Crystal	Symmetry	Case	Method	Remark	Ionization potential [eV]
SiSe2(001) surface	#14	-	r2SCAN+rVV10	-	6.03
KCdAuSe2(010) surface	#67	-	r2SCAN+rVV10	-	3.39
BaZnPb(11-24) surface	#194	-	r2SCAN+rVV10	-	3.42
CdGaSbTe(010) surface	#29	-	r2SCAN+rVV10	-	4.91
SbAsTe3(001) surface	#11	-	r2SCAN+rVV10	-	4.69
Sr6CdSn(BO3)6(11-20) surface	#148	-	r2SCAN	-	4.06
Ba2Cu2ThSe5(10-1) surface	#12	-	r2SCAN+rVV10	-	4.98
LiSmMo2O8	P2/c	(100) surface	r2SCAN	4f levels left out	7.54
Ba3Sr3Sb2N2	P63/mmc	(10-10) surface	r2SCAN+rVV10	-	3.05
AgV2O6	P-1	(01-1) surface	r2SCAN	-	7.54
Cs3BP2(11-1) surface	#15	-	r2SCAN	-	2.71
BiMg2GaN4	Pmn21	(010) surface	r2SCAN	-	4.95